Calculated properties

We ran DFT-r2SCAN on ordered Cd₀.₅Hg₀.₅S (P3m1) and found that its lowest optical phonon at the zone centre (negative if imaginary) is 21.57 cm⁻¹.

We ran DFT-r2SCAN on CaAl2O4 (P21/m) (+0.8% biaxial strain in the (001) plane) and found that its lowest optical phonon at the zone centre (negative if imaginary) is 151.4 cm⁻¹.

We ran DFT-HSE06 on Pb₃ZnSeTe₃ (Amm2) and found that its lowest optical phonon at the zone centre (negative if imaginary) is 21.35 cm⁻¹.

We ran PET-OMat-S+D3(BJ) (machine-learned potential) on Ga₅P₂As₂Sb (R3m) (at 1.5 GPa) and found that its lowest optical phonon at the zone centre (negative if imaginary) is 35.29 cm⁻¹.

When MgIn₂SnAs₄ (I4̄2m) (at 0.5 GPa) is calculated with DFT-r2SCAN, the lowest optical phonon at the zone centre (negative if imaginary) is 59.74 cm⁻¹.

When LiMgP (R3̄m) is calculated with PET-OMAD-S (machine-learned potential), the lowest optical phonon at the zone centre (negative if imaginary) is 140.3 cm⁻¹.

We ran DFT-PBEsol on AgAuSn (F4̄3m) and found that its lowest optical phonon at the zone centre (negative if imaginary) is 110.9 cm⁻¹, its electron-phonon coupling constant λ is 1.004 and its electrons' mean free path at 300 K is 5.403 nm.

When CaZnGa₂Al (I4̄m2) (+1.5% biaxial strain in the (001) plane) is calculated with DFT-HSE06, the lowest optical phonon at the zone centre (negative if imaginary) is 82.51 cm⁻¹.

We ran DFT-PBEsol on YRu₂Ga₂B (P4/mmm) and found that its lowest optical phonon at the zone centre (negative if imaginary) is 76.95 cm⁻¹, its resistivity from phonons at 300 K (in the basal plane) is 28.69 μΩ cm, its resistivity from phonons at 300 K (along c) is 28.18 μΩ cm, its electron-phonon coupling constant λ is 0.264 and its electrons' mean free path at 300 K is 8.164 nm.

When LaSc₃S₄ (Pm3̄m) (+0.75% biaxial strain in the (001) plane) is calculated with DFT-HSE06, the lowest optical phonon at the zone centre (negative if imaginary) is 92.69 cm⁻¹.

We ran MACE-MPA-0 (machine-learned potential) on Zr₂VFe₃ (R3̄m) and found that its lowest optical phonon at the zone centre (negative if imaginary) is 133.6 cm⁻¹.

We ran DFT-PBEsol on AgInTe₂ (I4̄2d) and found that its lowest optical phonon at the zone centre (negative if imaginary) is 30.56 cm⁻¹.

When ZrSiC₂ (P3m1) (at 7.5 GPa) is calculated with DFT-r2SCAN, the lowest optical phonon at the zone centre (negative if imaginary) is 174.6 cm⁻¹, the mean lattice thermal conductivity at 300 K is 44.17 W/(m K), the lattice thermal conductivity across the c axis at 300 K is 52.88 W/(m K) and the mean lattice thermal conductivity at 300 K with a single isotope of each element is 46.98 W/(m K).

We ran DFT-PBEsol on Ca₂PdAgP₂ (P6̄m2) and found that its lowest optical phonon at the zone centre (negative if imaginary) is 75.24 cm⁻¹, its resistivity from phonons at 300 K (in the basal plane) is 11.48 μΩ cm, its electron-phonon coupling constant λ is 0.254 and its electrons' mean free path at 300 K is 13.55 nm.

We ran DFT-PBEsol on Ca3GaO (Pm-3m) (+1.6% biaxial strain in the (001) plane) (remark: doubtful) and found that its lowest optical phonon at the zone centre (negative if imaginary) is 102.8 cm⁻¹.

When CdZn₄S₃Se₂ (R3m) (on the lattice of MgZn4S3Se2) is calculated with DFT-PBEsol, the lowest optical phonon at the zone centre (negative if imaginary) is 34.46 cm⁻¹.

We ran PET-OMat-S (machine-learned potential) on B20 MnSi (+1.5% biaxial strain in the (001) plane) and found that its lowest optical phonon at the zone centre (negative if imaginary) is 190.8 cm⁻¹.

When TiPdGe (P6̄2m) (+0.5% uniaxial strain along [11-20]) is calculated with DFT-PBEsol, the lowest optical phonon at the zone centre (negative if imaginary) is 85.83 cm⁻¹.

When In₂AlAsSb₂ (I4̄m2) (+3% biaxial strain in the (001) plane) is calculated with DFT-r2SCAN, the lowest optical phonon at the zone centre (negative if imaginary) is 51.23 cm⁻¹, the mean lattice thermal conductivity at 300 K is 14.40 W/(m K), the lattice thermal conductivity across the c axis at 300 K is 16.43 W/(m K) and the mean lattice thermal conductivity at 300 K with a single isotope of each element is 14.49 W/(m K).

We ran GFN1-xTB (tight binding) on TiSi₃C₄ (Pmm2) and found that its lowest optical phonon at the zone centre (negative if imaginary) is 165.1 cm⁻¹.

We ran DFT-r2SCAN on Zn₄SSeTe₂ (R3m) and found that its lowest optical phonon at the zone centre (negative if imaginary) is 37.54 cm⁻¹, its mean lattice thermal conductivity at 300 K is 8.062 W/(m K), its lattice thermal conductivity across the c axis at 300 K is 8.553 W/(m K) and its mean lattice thermal conductivity at 300 K with a single isotope of each element is 8.317 W/(m K).

When In5AlP6 (Pmm2) is calculated with DFT-PBEsol, the lowest optical phonon at the zone centre (negative if imaginary) is 49.10 cm⁻¹.

When Ir₂Ni (P3̄m1) (+2% uniaxial strain along [11-20]) is calculated with DFT-HSE06, the lowest optical phonon at the zone centre (negative if imaginary) is 92.20 cm⁻¹.

When V₅Mo (P3̄m1) (+1.2% biaxial strain in the (0001) plane) is calculated with PET-OMAD-S (machine-learned potential), the lowest optical phonon at the zone centre (negative if imaginary) is 151.6 cm⁻¹.